[rev-vdW-DF2//r²SCAN+rVV10] bare (100) face of TiN, reaction [C4H9S]* + MoF6 → F* + [C4H9S]MoF5 at a full inhibitor layer of butanethiol (bound by BuSH → C4H9S* + ½ H2; 5.6 per nm²), less one molecule per cell,, surface cell area 1.78 nm² (remark: not checked against measurements; from a constrained structure, not a true saddle; the products lie above the transition state; the reference layer relaxed to a lower form; the top may be a constrained point on the way into the layer): ΔE‡ relative to the separated reactants = -0.72 eV
[r2SCAN] the hcp Ru(0001) / Mo-terminated W5Si3-type Mo5Si3(110) junction, listed from the bottom up, matched at 16:3 surface cells, strained by up to 1.3%, each crystal's close-packed rows turned from the last one's by 9° (remark: an idealized interface; a lower structure may exist): net charge per unit area of the bottom Ru from Bader analysis = -5.4 e/nm², net charge per unit area of the upper Mo5Si3 from Bader analysis = 5.4 e/nm²
[RPBE-D3//r²SCAN+rVV10] Ti(C5Me5)(OMe)3 adsorbed on α-cristobalite SiO2(101) with 4.9 single silanols per nm², associative (non-dissociative) adsorption at 0.61 nm⁻² (remark: the same calculation in r2SCAN+rVV10 missed its lab check): adsorbate binding energy E_b (more negative = stronger binding) = -1.13 eV
[r²SCAN+rVV10] non-crystalline Si3N4 with 4.3 surface NH2 and 4.3 surface NH per square nanometer, tetrakis(dimethylamido)hafnium adsorbed on a full inhibitor layer of acetylacetone (enol) (bound by Hacac + NH2* → C5H7O2* + NH3; 3.4 per nm²), less one molecule per cell,, surface cell area 1.16 nm² (remark: not checked against measurements; one patch of a glass that a learned potential made; the slab has a lower form): non-dissociative adsorption energy (negative if bound) = -1.08 eV
[B3LYP-D4/C-PCM with no outer waters] [Cu(NH3)3(H2O)2]²⁺ complex in water, square pyramidal, doublet: shortest bond length from Cu to ammonia = 2.017 Å, longest bond length from Cu to ammonia = 2.043 Å, shortest Cu–O(water) distance = 2.109 Å, longest Cu–OH2 bond length = 2.301 Å
[RPBE + Boltzmann transport] CuMg2 (Fddd, #70), axes labelled so that c > b > a (remark: the same calculation in r2SCAN missed its lab check): electron-phonon resistivity at 295 K along [100] = 5.33 micro-ohm cm, b-axis phonon-limited resistivity at 295 K = 6.37 micro-ohm cm, c-axis phonon-limited resistivity at 295 K = 7.32 micro-ohm cm, directionally averaged electron-phonon resistivity at 295 K = 6.24 micro-ohm cm
[RPBE//r²SCAN+rVV10] Si(100)-(2×1):H, one H per surface dimer atom, reaction Si-H* + GaMe3 → Si-GaMe2* + CH4 (ligand exchange on a hydrogen-ended surface), 1.18 nm² supercell (remark: not checked against measurements): E_a from the adsorbed state = 1.17 eV, ΔE_TS with reactants at infinite separation as reference = 1.45 eV, barrier for the back reaction of the adsorbed products = 1.85 eV, overall reaction barrier, maximum energy rise from any state to a subsequent state, including product desorption = 1.45 eV
[PBEsol] wurtzite-type Al0.67Sc0.33N with yttrium substituted on 16.7% of the cation sites, (0001) film, -2% biaxial strain, one Al24Sc16Y8N48 SQS, single-domain (remark: not checked against measurements): e33 = 2.49 C m⁻², e31 = -0.83 C m⁻², e15 = -0.38 C m⁻², effective piezoelectric stress coefficient e31,f of a clamped film = -2.68 C m⁻²
[r²SCAN-D4//ωB97X-D3(BJ)] gas-phase ion-pair formation e⁻ + SnCl4(NHMe2) → SnCl4⁻ + HNMe2⁺ + e⁻ (remark: not checked against measurements): reaction threshold energy from thermochemistry at 0 K = 6.22 eV
[transition-state theory on r²SCAN+rVV10] bare tungsten(110), tetrakis(tert-butoxo)hafnium adsorbed on a full inhibitor layer of (dimethylamino)trimethylsilane (bound by SiMe3(NMe2) → SiC5H14N* + ½ H2; 2.0 per nm²), less one molecule per cell,, surface cell area 1.48 nm² (remark: not checked against measurements; with estimated vibrations): activation energy of non-dissociative desorption at 250 °C (Arrhenius) = 1.21 eV, log10 of the prefactor of molecular desorption in s⁻¹ at 250 °C = 20.8, log10 of the first-order rate constant for molecular desorption in s⁻¹ at 150 °C = 6.3, log10 of the first-order rate constant for molecular desorption in s⁻¹ at 250 °C = 9.1, log10 of the first-order rate constant for molecular desorption in s⁻¹ at 350 °C = 11.0
[r2SCAN] Ru3LuB2 (P6/mmm, #191) (remark: not checked against measurements; the lattice has imaginary phonons at 295 K in one or more functionals): S_F,open/S_F,total = 69 %, closed hole pocket share of the Fermi surface area = 31 %
[scalar-relativistic Hartree-Fock] an isolated pair of neutral Zn and Sr atoms, lowest electronic state found, head-on collision, by centre-of-mass energy (remark: not checked against measurements): minimum approach distance at an energy of 1 eV = 2.866 Å, minimum approach distance at an energy of 3 eV = 2.283 Å, minimum approach distance at an energy of 10 eV = 1.774 Å, minimum approach distance at an energy of 30 eV = 1.389 Å, minimum approach distance at an energy of 100 eV = 1.063 Å, minimum approach distance at an energy of 300 eV = 0.818 Å
[r²SCAN+rVV10] wurtzite-type AlN with gadolinium substituted on 8.33% of the cation sites, (0001) film, +3% biaxial strain, one Al44Gd4N48 SQS, single-domain: piezoelectric tensor component e33 at fixed internal coordinates = -0.31 C m⁻², internal-strain term of e33 = 2.56 C m⁻², clamped-ion C33 = 391 GPa
[r2SCAN] underdense amorphous InGaZnO4 of density 4.75 g/cm³, O atom (bonded to 1 In and 2 Ga; 2.74 Å from the defect) at an O vacancy holding two H (charge 0; as two H on metals; the missing O was bonded to 1 Ga and 2 Zn; nearest metals Ga at 1.8 Å, Zn at 2.0 Å, Zn at 2.8 Å, In at 2.9 Å and Ga at 3.7 Å) (remark: not checked against measurements; a learned potential made the glass; with the core hole its sign may differ): O 1s BE shift (initial state only) vs. mean O BE of the defect-free film = -0.03 eV, initial-state ΔBE(O 1s) vs. the same atom without the defect = -0.17 eV
[LAK on r²SCAN geometries] amorphous In-Ga oxide (In:Ga = 1:5), O atom (bonded to 3 Ga; 2.87 Å from the defect) at an O vacancy (charge 0; the missing O was bonded to 1 In and 3 Ga; nearest metals Ga at 1.3 Å, In at 2.2 Å, Ga at 2.4 Å, Ga at 3.0 Å and In at 3.5 Å) (remark: such values missed their lab check; a learned potential made the glass): ¹⁷O quadrupole coupling constant (C_Q) = 5.44 MHz
[PBE0-D3(BJ)] gaseous ReCl (remark: a ground state's spin is unsure): Re-Cl bond distance, center to ligand = 2.178 Å, intrinsic atomic orbital (IAO) charge of the central Re atom = 0.28 e, net Bader charge on the Re center = 0.47 e
[rev-vdW-DF2] Al(N(CH3)2)3* on Al/Ni-terminated NiAl(110): closest Al(ads)–Ni(surf) contact = 2.39 Å, shortest bond between an Al atom of the adsorbate and an Al atom of the surface = 2.93 Å, closest N(ads)–Al(surf) contact = 2.05 Å, maximum Al–N bond distance in the adsorbate = 2.00 Å, maximum C–N bond distance in the adsorbate = 1.49 Å
[PBE0-D3(BJ) on r²SCAN+rVV10 geometries] Si27C18O45H54 model of organosilicate glass (SiCOH) with a methyl-to-silicon ratio of 2:3, reaction Si-O + H2S → Si-SH + H-O of one molecule with one Si-O bond, at a typical Si–O–Si linkage of 150°, breaking bond 1.62 Å, target Si bonded to 3 O and 1 C, leaving O to 2 Si (remark: the glass is a bond-switching model): theoretical Γ-point band gap of the cell before the molecule is introduced = 7.91 eV, theoretical reactant-state energy gap of the cell at the Gamma point (molecule alongside) = 6.75 eV, theoretical zone-center band gap of the transition-state supercell = 6.46 eV, theoretical Γ–Γ gap of the periodic cell in the product configuration = 7.11 eV
[r²SCAN-D4//ωB97X-D3(BJ)] gas-phase dissociation SnH3(NMe2) → SnH3 + NMe2 (remark: not checked against measurements): D_0 = 2.26 eV
[PBEsol on HSE06 geometries] zinc-blende SiGe (F-43m), vacancy of Si, an ordered alloy, charge -1, spin 3/2, about Td symmetry, nucleus: Ge with 4 Si at 2.40 to 2.41 Å, 4.07 Å from the atom with the most spin, mean of 12 alike: spin density integrated over the atom's Voronoi cell = 0.031 electrons
[optB88-vdW//rev-vdW-DF2] Al(N(CH3)2)(hfac) adsorbed on Al-terminated θ-CuAl2(001), hfac: hexafluoroacetylacetonate (remark: the same calculation in rev-vdW-DF2 missed its lab check): formation energy (against Al(s), CH4(g), NH3(g), H2O(g), HF(g) and H2(g)) = 6.16 eV
[RPBE//r²SCAN+rVV10] GaF3(01-12) at its fivefold site, reaction Ga* + 3 F* + HI(g) → Ga vacancy + GaF2I(g) + HF(g) at a top Ga atom (originally bonded to 5 F), 2.01 nm² cell (remark: r2SCAN+rVV10 missed its lab check on which materials etch): overall reaction energy per atom removed = 1.64 eV
[transition-state theory on optB88-vdW//r²SCAN+rVV10] bare ruthenium(0001), reaction [C4H7O]* + MoCl5 → Cl* + [C4H7O]MoCl4* at a full inhibitor layer of butanal (bound by butanal → C4H7O* + ½ H2; 3.8 per nm²), 1.57 nm² surface unit cell, gas-phase pressure of 10 Pa (remark: not checked against measurements; from a constrained structure, not a true saddle; the adsorbed precursor is ionized, so this holds only at about one per cell; the rate leaves out the wait in a deeper state, so may be far too fast; the top may be a constrained point on the way into the layer; with estimated vibrations): E_a(from adsorbed state, 400 °C) in the Arrhenius rate law = 0.24 eV, log10(k/s⁻¹) from the adsorbed state at 400 °C = 10.4
[B3LYP-D4/C-PCM] third intermediate in the aqueous cleavage of the Si-N bond of Si(NH2)(OH)2-NH2 (a cluster model of silicon nitride) by water (helped by H3PO4), 3 further explicit waters, etchant at 1 mol/L, associative path; at this point: adduct: Si-N bond distance (bond to the leaving group) = 1.957 Å
[r²SCAN+rVV10] monoclinic (P21/c) Hf0.5Zr0.5O2 with Ge on 6.25% of the cation sites, clamped to the polar phase's (111) plane at -1% biaxial strain, in its own lowest orientation, one quasi-random Hf15Zr15Ge2O64 cell (remark: not checked against measurements; the monoclinic phase is strongly distorted): shortest edge length of the pseudo-cubic unit cell = 5.044 Å, intermediate axis length of the pseudocubic unit cell = 5.148 Å, maximum pseudocubic lattice parameter = 5.364 Å
[r²SCAN+rVV10] clean (111) surface of aluminum, Mo atom (in MoO2; bonded to 2 O, and to 9 Al of the surface) of the adsorbed product of the step MoO2Cl* → MoO2* + Cl* (earlier: MoO2Cl2 dissociates at its bond to Cl), surface coverage 0.91 nm⁻² (remark: the product may have lower forms): shortest Mo–O bond = 2.35 Å, max. Mo-O bond distance = 2.43 Å, length of the shortest bond from molybdenum to surface aluminum = 2.66 Å, d_max(Mo–Al) to the surface = 2.82 Å, vertical position with respect to the top non-H surface atom prior to adsorption = -0.1 Å
[HISS] interstitial oxygen in amorphous indium gallium zinc oxide (In:Ga:Zn = 1:3:2), at a site where it rests at charge 0 as a peroxide ion, with O bonded to Ga at 1.88 Å, Zn at 2.08 Å, and O bonded to Ga at 1.84 Å (remark: a learned potential made the glass; not checked against measurements, and a related check on crystals missed; one site in one model): E_CBM - E(0/2-) = 1.73 eV, E(0/2-) - E_VBM = 2.02 eV
[r²SCAN+rVV10] wz-GaN:Be,Sn with 16.7% Be and 16.7% Sn as percentages of all cation sites, fully relaxed, single Ga32Be8Sn8N48 SQS, single domain (remark: not checked against measurements): stiffness matrix element C11 = 336 GPa, stiffness matrix element C12 = 125 GPa, stiffness matrix element C13 = 96 GPa, stiffness matrix element C33 = 359 GPa, stiffness matrix element C44 = 91 GPa
[r2SCAN] m-hafnium dioxide, C_O-C_O complex, charge +1, at a 3-fold site of O, C1 symmetry, atom: the other of the defect's two C, with 1 C and 3 Hf as neighbours: largest principal self-force constant with all other atoms frozen = 62.8 eV/Å², second-largest eigenvalue of the single-atom Hessian (all other atoms frozen) = 9.31 eV/Å², on-site force constant along the softest direction (all other atoms fixed) = 7.66 eV/Å²
[B2GP-PLYP-D3(BJ)//ωB97X-D3(BJ)] gaseous CoCl, name: cobalt monochloride (remark: not checked against measurements; spin-contaminated; an electronic state is unsure; not a one-electron transition, so may not be a spectrum's first strong band): IP_vert = 8.27 eV
[HSE06] alpha-aluminium oxide (R-3c, #167), Cu_Al defect, charge +1, spin 1/2, about C1 symmetry, nucleus: O with 1 Cu at 1.86 Å and 3 Al at 1.90 to 2.05 Å, 1.86 Å from the atom with the most spin: integrated p spin density inside the atomic PAW sphere = -0.028 electrons
[r2SCAN] 4H-carborundum, P_Si-Vac_Si complex, ground-state configuration along the migration path (remark: a rival form or path lies close; the supercell may bias an open shell's anisotropy; not checked against measurements): lowest principal elastic dipole moment at charge -2 and E_F = E_v (positive sign: defect expands the lattice) = -5.0 eV, intermediate principal value of the elastic dipole tensor (positive = expansive) for charge state -2, Fermi level at the VBM = 2.9 eV, most positive principal value of the elastic dipole tensor for charge state -2, Fermi level pinned at the VBM (positive for an expansive defect) = 7.1 eV